According to DFT (PBEsol), Ge1 Hf2 Te3 (No. 164) has an average DOS within approximately ±0.2 eV of the Fermi level of 0.708 states/eV per atom, a polycrystalline shear modulus in the Voigt-Reuss-Hill approximation of 21.57 GPa, a Young's modulus (Voigt–Reuss–Hill average) of 57.13 GPa, an elastic tensor component C11 of 105.0 GPa, an elastic tensor component C12 of 18.19 GPa and an elastic tensor component C13 of 38.44 GPa.
At the vdW-DF level, Mo2IrNi (Pmmm) shows an average DOS within approximately ±0.2 eV of the Fermi level of 0.821 states/eV per atom and a mean magnitude of the group velocity on the Fermi surface of 3.583 10⁵ m/s.